{"formula": "Al2PdIrTi2", "sg": "P-6m2", "xc": "r²SCAN", "ρλ along the worst axis [×10⁻¹⁶ Ω m²]": 15.5}
{"formula": "Rh2NiMg8", "sg": "C2/m", "xc": "r²SCAN", "ρλ along the worst axis [×10⁻¹⁶ Ω m²]": 18.3}
{"formula": "Ga16Co3Zr4", "sg": "P4/mmm", "xc": "r²SCAN", "ρλ along the worst axis [×10⁻¹⁶ Ω m²]": 39.6}
{"formula": "GaYI", "sg": "P-3m1", "xc": "r2SCAN+rVV10", "ρλ along the worst axis [×10⁻¹⁶ Ω m²]": 233}
{"formula": "PtRh2Sb", "sg": "P4/mmm", "xc": "r²SCAN", "ρλ along the worst axis [×10⁻¹⁶ Ω m²]": 15.8}
{"formula": "W2Ta4Ti3", "sg": "P-1", "xc": "r²SCAN", "ρλ along the worst axis [×10⁻¹⁶ Ω m²]": 14.8, "transport spin polarization [%]": 14}
{"formula": "Pd4Nb5P4", "sg": "I4/m", "xc": "r²SCAN", "ρλ along the worst axis [×10⁻¹⁶ Ω m²]": 24.5}
{"formula": "Zn2PtSr2", "sg": "C2/m", "xc": "r²SCAN", "ρλ along the worst axis [×10⁻¹⁶ Ω m²]": 27.5}